DFT results

At the HSE06 level, ZrNbO4F [P2221] shows an E_form of -3.21 eV per atom. According to r²SCAN, Sr2Al2SiO7 [Cmm2] has a bulk modulus K of 103 GPa. According to r2SCAN+rVV10, MgGaAlTe4 [I-4] has a density of 4.68 g/cm^3, an energy relative to the most stable decomposition products of 0 meV per atom and a cohesive energy E_c of 3.29 eV per atom. At the r²SCAN level, the (013) surface of Hf3SiO8 [C2] shows a γ_surf of 1.63 J/m2. At the HSE06 level, Suzuki phase Na6MnCl8 shows a theoretical smallest direct gap of 5.41 eV. At the r²SCAN level, a (11-20) slab of Ca2Cu3SbO6 [R-3c] shows a γ_surf of 0.92 J/m2. According to r2SCAN+rVV10, NaBa2O [Cmme] has a theoretical band-gap energy of 0.00 eV. At the r²SCAN level, Fe13Si3 [Pm-3m] shows a total magnetic moment per atom of 1.95 Bohr magnetons per atom. According to r²SCAN, Y5Si3 [P63/mcm] has a rigidity modulus of 57 GPa and a Young's modulus of elasticity of 136 GPa. According to r²SCAN, D03 Ti3Nb has an atomic volume of 17.7 A^3/atom. At the the bands' velocities (r2SCAN, with PBEsol's spin-orbit correction) level, Y2SbTe [P4/mmm] shows a ħω_p (r2SCAN, incl. any SOC correction) of 4.40 eV. According to r2SCAN+rVV10, ordered In0.5Al0.5O [Pna2_1] has a total magnetic moment per atom of 0.00 Bohr magnetons per atom.